DFT results

[DFT-HSE06] Ca2HfS4 in Cmmm: computed lowest direct bandgap = 2.62 eV
[DFT-HSE06] Mg2NF in I41/amd: computed lowest direct bandgap = 3.68 eV, density ρ = 3.10 g/cc, decomposition energy ΔEd (compound minus competing phases) = 6 meV/atom [observed: density 3.07 g/cm³ (tetragonal, X-ray density, powder X-ray diffraction)]
[r²SCAN+rVV10] Ca3AlSb3 in Pnma: computed lowest direct bandgap = 0.57 eV [observed: band gap 0.65 eV]
[DFT-HSE06] AsTeI in P-3m1: computed lowest direct bandgap = 1.38 eV
[DFT-HSE06] RbNbCl6 in F-43m: computed lowest direct bandgap = 3.22 eV
[r²SCAN+rVV10] LiBeN in P4/nmm: computed lowest direct bandgap = 4.32 eV
[DFT-r2SCAN] bismuth chloride in Pnma: computed lowest direct bandgap = 3.94 eV
[DFT-HSE06] CsAlTe2 in I-4m2: computed lowest direct bandgap = 2.17 eV
[DFT-HSE06] copper(I) selenocyanate in P63mc: computed lowest direct bandgap = 3.13 eV
[DFT-HSE06] lanthanum fluoride in P63/mmc: computed lowest direct bandgap = 9.47 eV [observed: LaF3 (P-3c1): band gap 10.0 eV (approximate value)]
[DFT-r2SCAN] Na3Li2Ge2S5 in P-1: computed lowest direct bandgap = 2.11 eV
[DFT-r2SCAN] Li2BeSiS4 in I-42m: computed lowest direct bandgap = 3.24 eV
[DFT-HSE06] Rb2CuRhCl6 in P-3m1: computed lowest direct bandgap = 1.81 eV
[DFT-HSE06] K3Sc2V3O12 in Ia-3d: computed lowest direct bandgap = 4.82 eV
[DFT-HSE06] MgBe2F6 in C2: computed lowest direct bandgap = 9.87 eV
[DFT-HSE06] Tl3In2Cl7 in P-1: computed lowest direct bandgap = 3.04 eV